Computed values

formula & space group & method & result \\
\hline
V$_{4}$GaC$_{2}$Sb & No. 187 & r²SCAN & field gradient Vzz (Ga) -13.5 ×10²¹ V/m²; field gradient's asymmetry (Ga) 0.00; quadrupole coupling size (Ga) 55.7 MHz; highest NQR line (Ga) 27.9 MHz; field gradient Vzz (C) 0.17 ×10²¹ V/m²; field gradient's asymmetry (C) 0.00 \\
CrRh$_{4}$Pt$_{4}$ & No. 139 & r²SCAN & magnetisation 0.039 T; spin polarisation at Fermi level 17 % \\